Formula & Space group & Functional & Result \\
\hline
calcium indium fluoride CaInF₃ & R3m & r2SCAN & ab-plane effective electron mass 0.52 m_e; electron mass parallel to the c-axis 0.48 m_e \\
ScZrPd₂ intermetallic & Cmcm & r2SCAN & spectral reflectance R(λ) at 450 nm 37 %; spectral reflectance R(λ) at 550 nm 44 %; spectral reflectance R(λ) at 633 nm 58 %; spectral reflectance R(λ) at 650 nm 58 % \\